Simulation summary

the gas-phase dissociation AlMe2(OH)⁻ → AlMe(OH) + CH3⁻ by ωB97M-V//ωB97X-D3(BJ) (remark: not checked against measurements; the ion is at best metastable) => dissociation energy at 0 K 3.33 eV
one Bi atom on free-standing monolayer 1H-WSe2 with a vacancy of one W and all its six Se neighbours, where it lands, in a periodic sheet of 74 atoms by r²SCAN+rVV10 => E_HOMO vs. vacuum level on the side with the atom -5.30 eV, LUMO energy relative to the vacuum level on the atom's side -5.13 eV
α-N4Si3 [P31c, trigonal], interstitial chromium (Cr_{i}) by r²SCAN with HSE06 band edges (remark: a lower state may be missing; less sure for a partly filled d or f shell; the host's gap may be too narrow) => (+2/+1) defect level above the top of the valence band 2.08 eV, (+2/+1) defect level below the bottom of the conduction band 4.06 eV, (+1/-1) defect level above the top of the valence band 5.31 eV, (+1/-1) defect level below the bottom of the conduction band 0.83 eV
the reaction CH3CH2CH3* → CH3CH2CH2* + H* on Ir(111) by RPBE//rev-vdW-DF2 (remark: not checked against measurements) => ΔE_rxn (species adsorbed separately) 0.26 eV
gas-phase reaction As(OH)3 → As(OH)2 + OH by a collision-limit estimate on r²SCAN-D4//PBE0-D3(BJ) (remark: not checked against measurements) => log10 of the upper limit to the high-pressure-limit rate constant (s⁻¹) at 200 °C -22.6, log10 of the upper limit to the high-pressure-limit rate constant (s⁻¹) at 300 °C -15.5, log10 of the upper limit to the high-pressure-limit rate constant (s⁻¹) at 400 °C -10.5
H(ads) on Mo(321) predosed with C to 9.0 atoms per nm², surface cell area 1.11 nm² by r²SCAN+rVV10//rev-vdW-DF2 (remark: the same calculation in rev-vdW-DF2 missed its lab check on clean surfaces; the surface itself rearranges; the search may have missed a lower arrangement of the layer; may include a further rebuilding of the surface) => formation energy relative to H2(g) -0.66 eV, change in E_ads with respect to the pristine surface (positive = less strongly bound) 0.24 eV
wurtzite AlN co-doped with Mg (4.17% of cation sites) and V (2.08% of cation sites), 0 GPa, Al45Mg2VN48 quasirandom supercell, single configuration, one polar domain by r2SCAN (remark: not checked against measurements) => e33 1.50 C/m2, e31 -0.57 C/m2, e15 -0.28 C/m2, effective piezoelectric stress coefficient e31,f of a clamped film -1.01 C/m2
wurtzite ZnO with Mg on 33.3% of the cation sites, (0001) film at +1% biaxial strain, one quasi-random Zn32Mg16O48 cell by LDA (remark: not checked against measurements) => static dielectric constant perpendicular to c at fixed strain 7.69, static dielectric constant along c at fixed strain 8.80
CH2CHCH on Al/Ni-terminated NiAl(110) with 6.4 preadsorbed Al(CH3) per nm², surface cell area 0.94 nm² by rev-vdW-DF2 (remark: the layer rearranges into a higher form than its reference, and a lower one may exist; an adsorbed state may be short-lived) => shortest adsorbate-to-substrate C–Al bond distance 2.02 angstrom, shortest adsorbate-to-substrate C–Ni bond distance 2.07 angstrom, shortest adsorbate-to-substrate H–Ni bond distance 1.75 angstrom, maximum C-H bond length within the adsorbate 1.16 angstrom, longest intra-adsorbate C-C bond length 1.48 angstrom
Mn cluster with 2 atoms on W(110), lowest-energy geometry found, no chemical reaction with the support by RPBE (remark: the same calculation in r2SCAN+rVV10 missed its lab check) => Eb/n relative to isolated adatoms (positive = attractive) 0.10 eV, adatom detachment energy (one atom, final state an isolated adatom) 0.20 eV, Eb = (E_slab + n E_atom − E_cluster/slab)/n 3.15 eV
gas-phase dissociative ionization e⁻ + BMe2(AsH3) → BMe(AsH3)⁺ + CH3 + 2 e⁻ by B2GP-PLYP-D3(BJ)//ωB97X-D3(BJ) (remark: not checked against measurements; the neutral has a lower form) => thermodynamic threshold energy at 0 K 9.97 eV
Pca2_1 Hf0.5Zr0.5O2 (010) slab in vacuum (6 cation layers), clean 1×2 slab, polar axis along c, alternating Hf/Zr layers by r²SCAN+rVV10 (remark: not checked against measurements; it may have no barrier to the lower form; only metastable; the k-mesh can miss a band edge) => EA (bulk band edge, mean of both faces) 3.15 eV
decomposition of surface-bound SiCl3CH2CHCH2 to surface-bound CH2CHCH2 and SiCl3 on silicon-terminated NiSi2(111) by harmonic transition-state theory on optB88-vdW//rev-vdW-DF2 (remark: the same calculation in rev-vdW-DF2 missed its lab check on barriers) => log10 kf(200 °C) in s⁻¹ -1.3, log10 kf(300 °C) in s⁻¹ 1.3, log10 kf(400 °C) in s⁻¹ 3.2, common logarithm of the rate constant of the back reaction in s⁻¹ per site, at 300 °C and unit coverages -2.1, log10 of the fraction of gas-phase collisions with the surface that lead to reaction at 300 °C -7.3
amorphous InGaZnO4 with a low mass density of 5.53 g cm⁻³, Zn atom (bonded to 4 O at 1.91 to 2.03 Å), defect-free, melt-quenched sample 2 by r²SCAN with semicore states (remark: such values missed their lab check; a learned potential made the glass) => ⁶⁷Zn quadrupole coupling C_Q (eQV_zz/h) 19.9 MHz
Hf2Si2O5N2 glass, reaction Hf-O + H2O → Hf-OH + H-O of one molecule with one Hf-O bond, for cleavage of one 2.21 Å bond selected for a low transition-state energy, where the attacked Hf has 6 O neighbors and the departing O has 3 Hf neighbors, with angles of 99° and 137° to the bond at that O by r²SCAN on r²SCAN+rVV10 geometries (remark: not checked against measurements; a learned potential made the glass; other bonds change too; the search is unsure in glasses with a metal) => encounter complex energy relative to the infinitely separated molecule and glass -1.55 eV
ionizing collision of an electron with a free PtF6 molecule producing PtF5 + F⁺ + 2e by B2GP-PLYP-D3(BJ)//ωB97X-D3(BJ) (remark: not checked against measurements) => thermodynamic threshold energy at 0 K 19.60 eV